Calculated properties

Crystal  Symmetry  Functional  Mean spins with what they induce (Mn) [μB]
C10H16MnO9S  P21  r2SCAN+rVV10  5